Computed values

SrHf3N4 (P63/mmc), neutral N interstitial, 48-atom cell, from the pure elements by DFT-r2SCAN → E_form 2.09 eV
Sc6C2PSe3 (P-1, no. 2), Va_C^{0} center, 36-atom cell, from the pure elements by DFT-HSE06 (remark: doubtful: it includes the strain energy of another functional's geometry) → E_form 2.01 eV
LaAgCuGe2 (I-4m2, no. 119), La_i^{0} center, 25-atom cell, from the pure elements by DFT-HSE06 (remark: doubtful: it includes the strain energy of another functional's geometry) → E_form 4.29 eV
Sc2ZrS3 (P63/mmc, no. 194), Va_Sc^{0} center, 36-atom cell, from the pure elements by PET-OMat-S (machine-learned potential) → E_form 0.75 eV
Zr4AlAs (P4/mcc, no. 124), N_i^{0} center, 24-atom cell, from the pure elements by DFT (LDA) (remark: doubtful: it includes the strain energy of another functional's geometry) → E_form -2.79 eV
Hf5TiC6 (P-3m1), neutral B interstitial, 36-atom cell, from the pure elements by DFT-r2SCAN → E_form 1.44 eV
CaSb2S4 (P1, no. 1), Va_S^{0} center (site 5 of 8), 28-atom cell, from the pure elements by DFT-PBEsol → E_form 1.14 eV
Ti5Se8 (C2/m, no. 12), Va_Ti^{0} center (site 2 of 3), 26-atom cell, Se-rich by DFT-HSE06 (remark: doubtful: it includes the strain energy of another functional's geometry) → E_form -0.28 eV